tetragonal MgAg2Cu in I4/mmm (ε_biax = +2.4% in the (110) plane) was studied in EAM (force field), where its volume per atom equals 18 Å³ per atom.

Within r²SCAN, Hf2SnSiO8 in Cmm2 is found to have a volume per atom of 11 Å³ per atom.

Within GGA-PBEsol, tetragonal AlB2N3 in P-4m2 (pressurized to 1.5 GPa) is found to have a volume per atom of 7 Å³ per atom.

Within SevenNet-l3i5+D3(BJ) (machine-learned potential), hexagonal MgZnO2 in P-6m2 (pressurized to 4 GPa) is found to have a volume per atom of 11 Å³ per atom.

trigonal Na2SrSe2 in P-3m1 was studied in HSE, where its volume per atom equals 28 Å³ per atom.

Within PET-OMat-S (machine-learned potential), tetragonal Mg3TiRh4 in P4/mmm is found to have a volume per atom of 15 Å³ per atom.

orthorhombic RhNiCu2 in Pmm2 was studied in BLYP, where its volume per atom equals 13 Å³ per atom.

trigonal InGa3Te3S in P3m1 was studied in rVV10, where its volume per atom equals 31 Å³ per atom.

orthorhombic Ir2RhCo2 in Cmcm was studied in PET-OMat-S (machine-learned potential), where its volume per atom equals 13 Å³ per atom.

Within GGA-PBEsol, trigonal CsKPbF6 in P3m1 (ε_biax = -2% in the (0001) plane) is found to have a volume per atom of 18 Å³ per atom.

cubic Cu3ZnO4 in P-43m was studied in LDA+U, where its volume per atom equals 11 Å³ per atom.

In2As in P63/mmc was studied in MACE-MPA-0 (machine-learned potential), where its volume per atom equals 25 Å³ per atom.

rhombohedral Ga4BAs5 in R3m (uniaxial [11-20] strain of +0.5%) was studied in r²SCAN+D4, where its volume per atom equals 21 Å³ per atom.

Within r²SCAN+rVV10, tetragonal NiPtAl2 in P4/mmm is found to have a volume per atom of 13 Å³ per atom.

Within GGA-PBEsol, Li2ClBr in P-4m2 is found to have a volume per atom of 22 Å³ per atom.

Within r²SCAN-L, cubic MgY2In in Fm-3m is found to have a volume per atom of 26 Å³ per atom.